DFT results

At the a collision-limit estimate on CCSD(T)//PBE0-D3(BJ) level, the gas-phase reaction TiCp2H2 → TiCp2H + H (remark: not checked against measurements) shows a log10 of an upper bound on the high-pressure rate constant in s⁻¹ at 200 °C of -9.6, a log10 of an upper bound on the high-pressure rate constant in s⁻¹ at 300 °C of -5.1 and a log10 of an upper bound on the high-pressure rate constant in s⁻¹ at 400 °C of -1.9.

At the a collision-limit estimate on r²SCAN-D4//PBE0-D3(BJ) level, the gas-phase reaction Co(mmp)2 → Co(mmp) + mmp (mmp: 1-methoxy-2-methyl-2-propoxo) (remark: not checked against measurements; a ground state's spin is unsure) shows a log10 of an upper bound on the high-pressure rate constant in s⁻¹ at 200 °C of -26.2, a log10 of an upper bound on the high-pressure rate constant in s⁻¹ at 300 °C of -17.9 and a log10 of an upper bound on the high-pressure rate constant in s⁻¹ at 400 °C of -12.1.